First-principles data

β-Al0.5In0.25Ga1.25O3/β-Al0.5In0.5GaO3 on β-Ga2O3(010) by a dielectric-dependent hybrid + SOC -> barrier height for electrons going from β-Al0.5In0.25Ga1.25O3 to β-Al0.5In0.5GaO3 -0.346 eV, theoretical bandgap of β-Al0.5In0.25Ga1.25O3 5.172 eV, theoretical bandgap of β-Al0.5In0.5GaO3 4.691 eV
AlGaSb (62.5% Al)/InAsSb (6.25% Sb) interface, (110) orientation, at the in-plane lattice constant of InAs by HSE06 + SOC -> barrier height for electrons going from Al0.625Ga0.375Sb to InAs0.9375Sb0.0625 -1.317 eV, barrier height for holes going from Al0.625Ga0.375Sb to InAs0.9375Sb0.0625 0.311 eV, theoretical bandgap of Al0.625Ga0.375Sb 1.227 eV, theoretical bandgap of InAs0.9375Sb0.0625 0.221 eV
ZnCdS (12.5% Zn)/MgS0.5625Se0.3125Te0.125 interface, (001) orientation, at the in-plane lattice constant of Cd0.5625Mg0.4375S by HSE06 + SOC -> barrier height for electrons going from Zn0.125Cd0.875S to MgS0.5625Se0.3125Te0.125 1.205 eV, barrier height for holes going from Zn0.125Cd0.875S to MgS0.5625Se0.3125Te0.125 -0.100 eV, theoretical bandgap of Zn0.125Cd0.875S 2.189 eV, theoretical bandgap of MgS0.5625Se0.3125Te0.125 3.293 eV
CaZrO3/BiScO3 interface, (001) orientation, at the in-plane lattice constant of CaZrO3 by a dielectric-dependent hybrid + SOC (remark: this method failed a lab check: barrier for electrons) -> barrier height for electrons going from CaZrO3 to BiScO3 -1.335 eV
CdSSe (6.25% Se)/HgCdS (62.5% Hg) interface, (001) orientation, at the in-plane lattice constant of InP by HSE06 + SOC -> barrier height for electrons going from CdS0.9375Se0.0625 to Hg0.625Cd0.375S -0.726 eV, barrier height for holes going from CdS0.9375Se0.0625 to Hg0.625Cd0.375S -0.381 eV, theoretical bandgap of CdS0.9375Se0.0625 2.033 eV, theoretical bandgap of Hg0.625Cd0.375S 0.926 eV
InAs/In0.5Ga0.5P0.375Sb0.625 interface, (110) orientation, at the in-plane lattice constant of InAs by HSE06 + SOC -> barrier height for electrons going from InAs to In0.5Ga0.5P0.375Sb0.625 0.647 eV, barrier height for holes going from InAs to In0.5Ga0.5P0.375Sb0.625 -0.368 eV, theoretical bandgap of InAs 0.300 eV, theoretical bandgap of In0.5Ga0.5P0.375Sb0.625 0.578 eV
InGaP (75% In)/In0.25Al0.75As0.875P0.125 interface, (001) orientation, at the in-plane lattice constant of GaAs by HSE06 + SOC -> barrier height for electrons going from In0.75Ga0.25P to In0.25Al0.75As0.875P0.125 0.245 eV, barrier height for holes going from In0.75Ga0.25P to In0.25Al0.75As0.875P0.125 -0.028 eV, theoretical bandgap of In0.75Ga0.25P 1.615 eV, theoretical bandgap of In0.25Al0.75As0.875P0.125 1.832 eV
In0.8125Ga0.1875As/AlAs0.8125Sb0.1875 on InP(110) by HSE06 + SOC -> barrier height for electrons going from In0.8125Ga0.1875As to AlAs0.8125Sb0.1875 0.837 eV, barrier height for holes going from In0.8125Ga0.1875As to AlAs0.8125Sb0.1875 0.306 eV, theoretical bandgap of In0.8125Ga0.1875As 0.460 eV, theoretical bandgap of AlAs0.8125Sb0.1875 1.603 eV
In0.5625Al0.4375As0.75Sb0.25/GaSb on InAs(001) by HSE06 + SOC -> barrier height for electrons going from In0.5625Al0.4375As0.75Sb0.25 to GaSb 0.344 eV, barrier height for holes going from In0.5625Al0.4375As0.75Sb0.25 to GaSb -0.587 eV, theoretical bandgap of In0.5625Al0.4375As0.75Sb0.25 0.853 eV, theoretical bandgap of GaSb 0.610 eV
GaAsSb (18.75% Sb)/AlAs interface, (001) orientation, at the in-plane lattice constant of GaAs by HSE06 + SOC -> barrier height for electrons going from GaAs0.8125Sb0.1875 to AlAs 0.079 eV, barrier height for holes going from GaAs0.8125Sb0.1875 to AlAs 0.903 eV, theoretical bandgap of GaAs0.8125Sb0.1875 0.989 eV, theoretical bandgap of AlAs 1.971 eV
In0.25Al0.75As0.375Sb0.625/In0.4375Ga0.5625As0.8125Sb0.1875 interface, (001) orientation, at the in-plane lattice constant of InP0.9375Sb0.0625 by HSE06 + SOC -> barrier height for electrons going from In0.25Al0.75As0.375Sb0.625 to In0.4375Ga0.5625As0.8125Sb0.1875 -0.965 eV, barrier height for holes going from In0.25Al0.75As0.375Sb0.625 to In0.4375Ga0.5625As0.8125Sb0.1875 0.088 eV, theoretical bandgap of In0.25Al0.75As0.375Sb0.625 1.364 eV, theoretical bandgap of In0.4375Ga0.5625As0.8125Sb0.1875 0.487 eV
InAlAs (56.25% In)/InAlAs (37.5% In) interface, (110) orientation, at the in-plane lattice constant of InP by HSE06 + SOC -> barrier height for electrons going from In0.5625Al0.4375As to In0.375Al0.625As 0.195 eV, barrier height for holes going from In0.5625Al0.4375As to In0.375Al0.625As 0.064 eV, theoretical bandgap of In0.5625Al0.4375As 1.299 eV, theoretical bandgap of In0.375Al0.625As 1.559 eV